{"formula": "gaseous Ge(OH)(acac)", "case": "name: (acetylacetonato)(hydroxo)germanium", "xc": "G0W0@ωB97X-D3(BJ)//ωB97X-D3(BJ)", "negative of the energy of occupied level 1 relative to vacuum, counted from the highest, degenerate levels grouped [eV]": 8.9, "negative of the energy of occupied level 2 relative to vacuum, counted from the highest, degenerate levels grouped [eV]": 9.2, "negative of the energy of occupied level 3 relative to vacuum, counted from the highest, degenerate levels grouped [eV]": 10.4, "negative of the energy of occupied level 4 relative to vacuum, counted from the highest, degenerate levels grouped [eV]": 10.9, "negative of the energy of occupied level 5 relative to vacuum, counted from the highest, degenerate levels grouped [eV]": 12.0, "negative of the energy of occupied level 6 relative to vacuum, counted from the highest, degenerate levels grouped [eV]": 13.0}
{"formula": "gaseous BCl2(NCO)", "case": "name: dichloro(isocyanato)borane", "xc": "G0W0@ωB97X-D3(BJ)//ωB97X-D3(BJ)", "negative of the energy of occupied level 1 relative to vacuum, counted from the highest, degenerate levels grouped [eV]": 11.8, "negative of the energy of occupied level 2 relative to vacuum, counted from the highest, degenerate levels grouped [eV]": 12.1, "negative of the energy of occupied level 3 relative to vacuum, counted from the highest, degenerate levels grouped [eV]": 12.4, "negative of the energy of occupied level 4 relative to vacuum, counted from the highest, degenerate levels grouped [eV]": 12.4, "negative of the energy of occupied level 5 relative to vacuum, counted from the highest, degenerate levels grouped [eV]": 13.0, "negative of the energy of occupied level 6 relative to vacuum, counted from the highest, degenerate levels grouped [eV]": 14.1}
{"formula": "gaseous NbCl5(NCMe)", "case": "name: (acetonitrile)pentachloroniobium", "xc": "G0W0@ωB97X-D3(BJ)//ωB97X-D3(BJ)", "remark": "not checked against measurements", "negative of the energy of occupied level 1 relative to vacuum, counted from the highest, degenerate levels grouped [eV]": 10.3, "negative of the energy of occupied level 2 relative to vacuum, counted from the highest, degenerate levels grouped [eV]": 11.0, "negative of the energy of occupied level 3 relative to vacuum, counted from the highest, degenerate levels grouped [eV]": 11.4, "negative of the energy of occupied level 4 relative to vacuum, counted from the highest, degenerate levels grouped [eV]": 12.2, "negative of the energy of occupied level 5 relative to vacuum, counted from the highest, degenerate levels grouped [eV]": 12.9, "negative of the energy of occupied level 6 relative to vacuum, counted from the highest, degenerate levels grouped [eV]": 13.1}
{"formula": "gaseous SrCp", "case": "name: (cyclopentadienyl)strontium", "xc": "G0W0@ωB97X-D3(BJ)//ωB97X-D3(BJ)", "remark": "not checked against measurements", "negative of the energy of occupied level 1 relative to vacuum, counted from the highest, degenerate levels grouped [eV]": 5.2, "negative of the energy of occupied level 2 relative to vacuum, counted from the highest, degenerate levels grouped [eV]": 8.4, "negative of the energy of occupied level 3 relative to vacuum, counted from the highest, degenerate levels grouped [eV]": 12.7, "negative of the energy of occupied level 4 relative to vacuum, counted from the highest, degenerate levels grouped [eV]": 12.8, "negative of the energy of occupied level 5 relative to vacuum, counted from the highest, degenerate levels grouped [eV]": 13.3, "negative of the energy of occupied level 6 relative to vacuum, counted from the highest, degenerate levels grouped [eV]": 17.2}
{"formula": "gaseous Ru(iPrCp)2", "case": "name: bis(isopropylcyclopentadienyl)ruthenium", "xc": "G0W0@ωB97X-D3(BJ)//ωB97X-D3(BJ)", "remark": "not checked against measurements", "negative of the energy of occupied level 1 relative to vacuum, counted from the highest, degenerate levels grouped [eV]": 7.2, "negative of the energy of occupied level 2 relative to vacuum, counted from the highest, degenerate levels grouped [eV]": 8.3, "negative of the energy of occupied level 3 relative to vacuum, counted from the highest, degenerate levels grouped [eV]": 9.8, "negative of the energy of occupied level 4 relative to vacuum, counted from the highest, degenerate levels grouped [eV]": 11.7, "negative of the energy of occupied level 5 relative to vacuum, counted from the highest, degenerate levels grouped [eV]": 12.0, "negative of the energy of occupied level 6 relative to vacuum, counted from the highest, degenerate levels grouped [eV]": 12.4}
{"formula": "gaseous Ir(acac)(CO)2", "case": "name: (acetylacetonato)dicarbonyliridium", "xc": "G0W0@ωB97X-D3(BJ)//ωB97X-D3(BJ)", "remark": "not checked against measurements", "negative of the energy of occupied level 1 relative to vacuum, counted from the highest, degenerate levels grouped [eV]": 8.2, "negative of the energy of occupied level 2 relative to vacuum, counted from the highest, degenerate levels grouped [eV]": 8.7, "negative of the energy of occupied level 3 relative to vacuum, counted from the highest, degenerate levels grouped [eV]": 9.0, "negative of the energy of occupied level 4 relative to vacuum, counted from the highest, degenerate levels grouped [eV]": 9.7, "negative of the energy of occupied level 5 relative to vacuum, counted from the highest, degenerate levels grouped [eV]": 9.8, "negative of the energy of occupied level 6 relative to vacuum, counted from the highest, degenerate levels grouped [eV]": 10.6}
{"formula": "gaseous O2", "case": "name: oxygen", "xc": "G0W0@ωB97X-D3(BJ)//ωB97X-D3(BJ)", "remark": "not checked against measurements", "negative of the energy of occupied level 1 relative to vacuum, counted from the highest, degenerate levels grouped [eV]": 12.5, "negative of the energy of occupied level 2 relative to vacuum, counted from the highest, degenerate levels grouped [eV]": 16.8, "negative of the energy of occupied level 3 relative to vacuum, counted from the highest, degenerate levels grouped [eV]": 18.2, "negative of the energy of occupied level 4 relative to vacuum, counted from the highest, degenerate levels grouped [eV]": 19.5, "negative of the energy of occupied level 5 relative to vacuum, counted from the highest, degenerate levels grouped [eV]": 19.6, "negative of the energy of occupied level 6 relative to vacuum, counted from the highest, degenerate levels grouped [eV]": 24.5}
{"formula": "gaseous CpH", "case": "name: cyclopentadiene", "xc": "G0W0@ωB97X-D3(BJ)//ωB97X-D3(BJ)", "negative of the energy of occupied level 1 relative to vacuum, counted from the highest, degenerate levels grouped [eV]": 8.6, "negative of the energy of occupied level 2 relative to vacuum, counted from the highest, degenerate levels grouped [eV]": 11.0, "negative of the energy of occupied level 3 relative to vacuum, counted from the highest, degenerate levels grouped [eV]": 12.7, "negative of the energy of occupied level 4 relative to vacuum, counted from the highest, degenerate levels grouped [eV]": 13.2, "negative of the energy of occupied level 5 relative to vacuum, counted from the highest, degenerate levels grouped [eV]": 14.0, "negative of the energy of occupied level 6 relative to vacuum, counted from the highest, degenerate levels grouped [eV]": 15.1}
{"formula": "gaseous Si(vinyl)3", "case": "name: trivinylsilicon", "xc": "G0W0@ωB97X-D3(BJ)//ωB97X-D3(BJ)", "remark": "not checked against measurements", "negative of the energy of occupied level 1 relative to vacuum, counted from the highest, degenerate levels grouped [eV]": 6.9, "negative of the energy of occupied level 2 relative to vacuum, counted from the highest, degenerate levels grouped [eV]": 10.1, "negative of the energy of occupied level 3 relative to vacuum, counted from the highest, degenerate levels grouped [eV]": 10.3, "negative of the energy of occupied level 4 relative to vacuum, counted from the highest, degenerate levels grouped [eV]": 10.8, "negative of the energy of occupied level 5 relative to vacuum, counted from the highest, degenerate levels grouped [eV]": 11.2, "negative of the energy of occupied level 6 relative to vacuum, counted from the highest, degenerate levels grouped [eV]": 11.3}
{"formula": "gaseous LuBr", "case": "name: lutetium monobromide", "xc": "G0W0@ωB97X-D3(BJ)//ωB97X-D3(BJ)", "remark": "not checked against measurements", "negative of the energy of occupied level 1 relative to vacuum, counted from the highest, degenerate levels grouped [eV]": 7.0, "negative of the energy of occupied level 2 relative to vacuum, counted from the highest, degenerate levels grouped [eV]": 10.7, "negative of the energy of occupied level 3 relative to vacuum, counted from the highest, degenerate levels grouped [eV]": 11.6, "negative of the energy of occupied level 4 relative to vacuum, counted from the highest, degenerate levels grouped [eV]": 17.7, "negative of the energy of occupied level 5 relative to vacuum, counted from the highest, degenerate levels grouped [eV]": 23.2, "negative of the energy of occupied level 6 relative to vacuum, counted from the highest, degenerate levels grouped [eV]": 37.6}
{"formula": "gaseous WF5Cl", "case": "name: chloropentafluorotungsten", "xc": "G0W0@ωB97X-D3(BJ)//ωB97X-D3(BJ)", "remark": "not checked against measurements", "negative of the energy of occupied level 1 relative to vacuum, counted from the highest, degenerate levels grouped [eV]": 13.1, "negative of the energy of occupied level 2 relative to vacuum, counted from the highest, degenerate levels grouped [eV]": 14.3, "negative of the energy of occupied level 3 relative to vacuum, counted from the highest, degenerate levels grouped [eV]": 15.5, "negative of the energy of occupied level 4 relative to vacuum, counted from the highest, degenerate levels grouped [eV]": 16.1, "negative of the energy of occupied level 5 relative to vacuum, counted from the highest, degenerate levels grouped [eV]": 16.6, "negative of the energy of occupied level 6 relative to vacuum, counted from the highest, degenerate levels grouped [eV]": 16.7}
{"formula": "gaseous SiCl2(NHtBu)", "case": "name: (tert-butylamido)dichlorosilicon", "xc": "G0W0@ωB97X-D3(BJ)//ωB97X-D3(BJ)", "remark": "not checked against measurements", "negative of the energy of occupied level 1 relative to vacuum, counted from the highest, degenerate levels grouped [eV]": 8.3, "negative of the energy of occupied level 2 relative to vacuum, counted from the highest, degenerate levels grouped [eV]": 9.7, "negative of the energy of occupied level 3 relative to vacuum, counted from the highest, degenerate levels grouped [eV]": 10.1, "negative of the energy of occupied level 4 relative to vacuum, counted from the highest, degenerate levels grouped [eV]": 11.6, "negative of the energy of occupied level 5 relative to vacuum, counted from the highest, degenerate levels grouped [eV]": 11.9, "negative of the energy of occupied level 6 relative to vacuum, counted from the highest, degenerate levels grouped [eV]": 12.0}